First-principles data

Calculations on a (11-20)-oriented ordered Zr0.5Ti0.5C surface (space group R-3m) (4.8 Å film) with r2SCAN+rVV10 (remark: doubtful) yield a D(E) averaged from about 0.2 eV below to about 0.2 eV above EF of 0.475 states/eV per atom.
Calculations on Ca3Sn (space group P63/m) with r2SCAN+D3(BJ) yield a D(E) averaged from about 0.2 eV below to about 0.2 eV above EF of 0.297 states/eV per atom.
With r2SCAN meta-GGA, we obtain for a (010)-oriented Co2Sc7S2 surface (space group Imm2) (13.5 Å film) a D(E) averaged from about 0.2 eV below to about 0.2 eV above EF of 0.869 states/eV per atom.
With HSE06 hybrid DFT, we obtain for a thin (010)-oriented layer of BiPd4Pt (about 8 Å thick (on the ordered crystal's own axes), with Ni for the outermost Pd) a D(E) averaged from about 0.2 eV below to about 0.2 eV above EF of 0.350 states/eV per atom, a spin polarisation in the vicinity of the Fermi level of 1.60 % and a largest atomic spin magnetic moment of 0.971 μ_B.
Calculations on SnAgSc (space group P63mc) with DFT-LDA yield a D(E) averaged from about 0.2 eV below to about 0.2 eV above EF of 0.243 states/eV per atom.
Calculations on ZnPd2Sc3 (space group P4/mmm) with HSEsol yield a D(E) averaged from about 0.2 eV below to about 0.2 eV above EF of 0.432 states/eV per atom.
Calculations on Sn2Cu2La3 (space group Immm) with GGA-PBEsol yield a D(E) averaged from about 0.2 eV below to about 0.2 eV above EF of 0.905 states/eV per atom, a spin polarisation in the vicinity of the Fermi level of 12.89 %, a polycrystalline shear modulus in the Voigt-Reuss-Hill approximation of 22.47 GPa, an isotropic Young's modulus in the Voigt–Reuss–Hill (VRH) scheme of 60.02 GPa, a largest atomic spin magnetic moment of 0.099 μ_B and a νH of 0.336.
Calculations on a (110)-oriented CuNiScMg surface (space group F-43m) (6.6 Å film) with r2SCAN+rVV10 yield a D(E) averaged from about 0.2 eV below to about 0.2 eV above EF of 0.730 states/eV per atom.
Calculations on a (10-11)-oriented Ni4Co surface (space group R-3m) (8.5 Å film) with GGA-PBEsol yield a D(E) averaged from about 0.2 eV below to about 0.2 eV above EF of 1.417 states/eV per atom, a spin polarisation in the vicinity of the Fermi level of -76.18 % and a largest atomic spin magnetic moment of 1.820 μ_B.
With HSE12s, we obtain for a (11-20)-oriented Al3Pt4Sc surface (space group R-3m) (6.4 Å film) a D(E) averaged from about 0.2 eV below to about 0.2 eV above EF of 0.372 states/eV per atom.
With vdW-DF3-opt2, we obtain for the (010) surface of Zr2ZnSi (space group Amm2) (7.6 Å film) a D(E) averaged from about 0.2 eV below to about 0.2 eV above EF of 0.893 states/eV per atom.
With HISS, we obtain for a (100)-oriented Fe2YbGe2 surface (space group I4/mmm) (3.9 Å film) a D(E) averaged from about 0.2 eV below to about 0.2 eV above EF of 0.397 states/eV per atom and a spin polarisation in the vicinity of the Fermi level of 32.07 %.
Calculations on the (10-10) surface of IrCo2NiGa4 (space group R-3m) (3.6 Å film) with vdW-DF-C09 yield a D(E) averaged from about 0.2 eV below to about 0.2 eV above EF of 1.076 states/eV per atom, a spin polarisation in the vicinity of the Fermi level of -46.38 % and a largest atomic spin magnetic moment of 1.186 μ_B.
Calculations on a (001)-oriented Al8Ag surface (space group I4/mmm) (8.0 Å film) with GGA-PBEsol yield a D(E) averaged from about 0.2 eV below to about 0.2 eV above EF of 0.455 states/eV per atom.
With r2SCAN meta-GGA, we obtain for CuAgLa (space group C2/m) a D(E) averaged from about 0.2 eV below to about 0.2 eV above EF of 0.640 states/eV per atom.
Calculations on a (010) film of MnIr5 (about 11 Å thick, with Pt for the outermost Ir) with vdW-DF-cx yield a D(E) averaged from about 0.2 eV below to about 0.2 eV above EF of 0.932 states/eV per atom, a spin polarisation in the vicinity of the Fermi level of 33.46 % and a largest atomic spin magnetic moment of 2.973 μ_B.